Computed values

At the LDA (VWN) level, FeB-type MnB (Pnma) shows a net magnetic moment of 0.82 μB/atom. Experimentally, it has a saturation moment per atom of 0.96 μB (extrapolated to 0 K).
At the DFT (PBEsol) level, Mn2 Sb1 (No. 129) (spins alternating (100) planes) shows a net magnetic moment of 0.00 μB/atom. When Mn2 Sb1 (Cu2Sb (C38) type, P4/nmm) is measured, the saturation moment per atom is 0.624 μB (extrapolated to 0 K, magnetization).
At the HSE06 hybrid DFT level, Mn1 S2 (No. 205) shows a net magnetic moment of 0.33 μB/atom.
According to DFT (PBE), Cr1 O6 W1 (No. 123) has a net magnetic moment of 0.00 μB/atom.
At the DFT (PBE) level, L12 Ni3Fe (Pm-3m) (+1% uniaxial strain along [001], other dimensions held) shows a net magnetic moment of 1.18 μB/atom. As measured, unstrained Fe0.25Ni0.75 (Pm-3m) has a saturation moment per atom of 1.22 μB (single crystal, 300 K, atomically ordered, volume magnetization).
According to LDA+U, Al1 Bi2 Co1 O6 (No. 25) (-2.4% biaxial strain in the (001) plane) (remark: not the ground state) has a net magnetic moment of 0.40 μB/atom.
According to DFT (PBEsol), Co2 P2 Sr1 (No. 139) (-0.8% uniaxial strain along [001]) has a net magnetic moment of 0.14 μB/atom.
According to DFT-LDA, As1 Co1 Cr1 (No. 129) has a net magnetic moment of 0.62 μB/atom.
At the DFT-LDA level, B2 FeRh (No. 221) shows a net magnetic moment of 2.09 μB/atom. When it is measured, the saturation moment per atom is 1.85 μB (CsCl-type, polycrystal, 52.0 at.% Rh; high-temperature ferromagnetic phase, extrapolated to 0 K, magnetization).
At the DFT (PBEsol) level, YMnSi (P4/nmm) shows a net magnetic moment of 0.62 μB/atom.
According to DFT (PBE), Cd1 Co1 O2 (No. 115) has a net magnetic moment of 0.00 μB/atom.
According to DFT (PBE), Cr1 Na1 Si1 Zn3 (No. 12) has a net magnetic moment of 0.00 μB/atom.
According to DFT (PBEsol), Hg2 Lu1 Mn1 (No. 123) (+2% biaxial strain in the (100) plane) has a net magnetic moment of 0.00 μB/atom.
At the rev-vdW-DF2 level, O6 Ru1 Sr2 Zr1 (No. 87) (+3.6% uniaxial strain along [100]) shows a net magnetic moment of 0.20 μB/atom.
According to DFT (PBE), Hf1 O6 Pb2 Ru1 (No. 123) (at 3 GPa) has a net magnetic moment of 0.17 μB/atom.
According to DFT (PBEsol), Se2 Ti1 (No. 225) (at 2 GPa) has a net magnetic moment of 0.13 μB/atom.